Computed values

crystal & space group & method & remark & result \\
\hline
La3MgAlS7 & #173 & r²SCAN & - & electronic permittivity 5.99; ionic permittivity 10.9; refractive index 2.45; birefringence 0.035; reflectance below the gap 0.176; electronic polarisability 41.5 Å³ per formula unit \\
BaSrBiSbO6 & R3 & HSE06 & - & electronic permittivity 4.53; refractive index 2.13; birefringence 0.057; reflectance below the gap 0.130; electronic polarisability 19.7 Å³ per formula unit \\
Pb2ZnF6 & #138 & HSE06 & - & electronic permittivity 3.04; refractive index 1.74; birefringence 0.040; reflectance below the gap 0.073; electronic polarisability 12.3 Å³ per formula unit \\
CuFe2InSe4 & #121 & r2SCAN+U and PBEsol+U & - & electronic permittivity 9.65; ionic permittivity 2.55; refractive index 3.11; birefringence 0.126; reflectance below the gap 0.263; electronic polarisability 34.3 Å³ per formula unit \\
strontium selenite (SrSeO3) & #11 & HSE06 & - & electronic permittivity 3.12; refractive index 1.77; birefringence 0.117; reflectance below the gap 0.077; electronic polarisability 7.57 Å³ per formula unit \\
Na2C3O2 & #15 & HSE06 & - & electronic permittivity 2.51; refractive index 1.58; birefringence 0.268; reflectance below the gap 0.051; electronic polarisability 7.46 Å³ per formula unit \\
CaFe3Si4O12 & #5 & HSE06 & - & electronic permittivity 3.09; refractive index 1.76; birefringence 0.036; reflectance below the gap 0.075; electronic polarisability 21.9 Å³ per formula unit \\
Rb4SnO4 & #2 & HSE06 & - & electronic permittivity 2.70; refractive index 1.64; birefringence 0.023; reflectance below the gap 0.059; electronic polarisability 17.6 Å³ per formula unit \\
CaInMo2O8 & #82 & r2SCAN+U and HSE06 & - & electronic permittivity 4.86; ionic permittivity 12.5; refractive index 2.20; birefringence 0.137; reflectance below the gap 0.141; electronic polarisability 19.6 Å³ per formula unit \\
SrLa2WO7 & #14 & r²SCAN & - & electronic permittivity 4.46; ionic permittivity 21.1; refractive index 2.11; birefringence 0.037; reflectance below the gap 0.128; electronic polarisability 20.0 Å³ per formula unit \\
YCrF6 & #225 & r2SCAN+U and HSE06 & has imaginary modes & electronic permittivity 2.03; refractive index 1.43; birefringence 0.000; reflectance below the gap 0.031; electronic polarisability 8.29 Å³ per formula unit; highest polar longitudinal frequency 670 cm-1 \\
Ba3Mo2O8 & #5 & r2SCAN+U and HSE06 & - & electronic permittivity 3.75; ionic permittivity 15.9; refractive index 1.94; birefringence 0.018; reflectance below the gap 0.102; electronic polarisability 25.1 Å³ per formula unit \\
BiZnF5 & #15 & HSE06 & - & electronic permittivity 2.53; refractive index 1.59; birefringence 0.034; reflectance below the gap 0.052; electronic polarisability 8.71 Å³ per formula unit \\
CaV(CO3)2 & #148 & r2SCAN+U and HSE06 & - & electronic permittivity 2.89; ionic permittivity 3.86; refractive index 1.70; birefringence 0.206; reflectance below the gap 0.067; electronic polarisability 10.1 Å³ per formula unit \\
BaSr2Y6O12 & #174 & HSE06 & - & electronic permittivity 3.73; refractive index 1.93; birefringence 0.022; reflectance below the gap 0.101; electronic polarisability 35.8 Å³ per formula unit \\
SrAgF6 & #2 & HSE06 & - & electronic permittivity 3.73; refractive index 1.93; birefringence 0.498; reflectance below the gap 0.101; electronic polarisability 11.9 Å³ per formula unit \\